{"compound": "YSc₂AlN₄ (yttrium scandium aluminum nitride)", "space_group": "I4/mmm", "method": "r2SCAN+D3(BJ)", "electron effective mass [electron masses]": 0.29}
{"compound": "gallium(II) sulfide", "system": "sheet", "method": "r²SCAN", "electron effective mass [electron masses]": 0.51}
{"compound": "ordered MgGe₀.₅Si₀.₅O₃", "space_group": "R3", "system": "(0001)-plane biaxial strain: -2.4%", "method": "r2SCAN+D3(BJ)", "electron effective mass [electron masses]": 0.44}
{"compound": "InGaSe2", "system": "sheet", "method": "r²SCAN", "electron effective mass [electron masses]": 0.17}
{"compound": "lithium orthoniobate", "space_group": "Pnma", "system": "in the unit cell of Li₃VO₄", "method": "r²SCAN", "remark": "doubtful", "electron effective mass [electron masses]": 5.65}
{"compound": "Na₃AgS₂ (sodium silver sulfide)", "space_group": "Ibam", "system": "(001)-plane biaxial strain: +0.5%", "method": "RPBE", "electron effective mass [electron masses]": 0.38}
{"compound": "ordered AlP₀.₇₅As₀.₂₅", "space_group": "Amm2", "system": "(001)-plane biaxial strain: +2%", "method": "LDA", "electron effective mass [electron masses]": 0.34}
{"compound": "Pb₂TiSnO₆ (lead titanium tin oxide)", "space_group": "I4mm", "system": "(001)-plane biaxial strain: +1.6%, cell clamped out of plane", "method": "r²SCAN", "electron effective mass [electron masses]": 0.35}
{"compound": "CLi₄O₆Si", "space_group": "C2", "method": "PBE", "electron effective mass [electron masses]": 0.68}
{"compound": "alpha-mercurous molybdate", "space_group": "C2/c", "system": "uniaxial [001] strain of +0.8%", "method": "LDA", "electron effective mass [electron masses]": 0.56}
{"compound": "In2GaP3", "space_group": "P3m1", "system": "+1.5% biaxial strain in the (0001) plane, other dimensions held", "method": "GLLB-SC", "electron effective mass [electron masses]": 0.10}
{"compound": "LaLuO3", "space_group": "P3m1", "method": "PBEsol", "remark": "doubtful", "electron effective mass [electron masses]": 1.43}
{"compound": "Sc₂YAl₂N₅ (scandium yttrium aluminum nitride)", "space_group": "C2/m", "method": "rev-vdW-DF2", "remark": "doubtful", "electron effective mass [electron masses]": 0.32}
{"compound": "Ga2AlN3", "space_group": "P3m1", "system": "+1.5% uniaxial strain along [11-20]", "method": "r2SCAN+D3(BJ)", "electron effective mass [electron masses]": 0.21}
{"compound": "SiO2", "space_group": "P6222", "system": "-2.4% biaxial strain in the (0001) plane", "method": "r²SCAN", "electron effective mass [electron masses]": 0.52, "lab value": "SiO2 (amorphous): electron mass 0.5 m_e (film, tunnelling effective mass, thermally grown thin oxide, Fowler-Nordheim tunnelling)"}
{"compound": "ordered Ba₀.₅Ca₀.₅HfO₃", "space_group": "P4/mmm", "method": "r²SCAN", "electron effective mass [electron masses]": 0.48}
{"compound": "NaMnAs (sodium manganese arsenide)", "space_group": "P4/nmm", "method": "PBE", "remark": "doubtful: the gap is so narrow that the bands may be inverted", "electron effective mass [electron masses]": 1.82}
{"compound": "Rb₆AuCuO₂ (rubidium gold copper oxide)", "space_group": "P6̄m2", "method": "PBE+D3(BJ)", "remark": "doubtful", "electron effective mass [electron masses]": 0.58}
{"compound": "BrF₅Pb₃", "space_group": "Cmc2₁", "system": "at p = 4.5 GPa", "method": "rSCAN", "remark": "doubtful", "electron effective mass [electron masses]": 0.93}
{"compound": "F₇GeTl₃", "space_group": "P4/mbm", "system": "(001)-plane biaxial strain: +1.6%", "method": "PBEsol", "electron effective mass [electron masses]": 0.49}
{"compound": "yttrium niobate", "space_group": "P4̄m2", "method": "PBEsol", "remark": "doubtful", "electron effective mass [electron masses]": 0.61}
{"compound": "O₇ScSi₂Y", "space_group": "C2/c", "system": "C2 site ordering, fraction of unlike pairs = 33%", "method": "PBE", "electron effective mass [electron masses]": 3.01}
{"compound": "titanium dioxide", "space_group": "Fd3̄m", "method": "PBEsol", "electron effective mass [electron masses]": 0.92, "lab value": "TiO2 (anatase, I41/amd): electron mass 1 m_e (smallest effective mass, slightly oxygen-deficient)"}
{"compound": "O₁₀PTaV₂", "space_group": "P4", "method": "PBE", "remark": "doubtful", "electron effective mass [electron masses]": 4.01}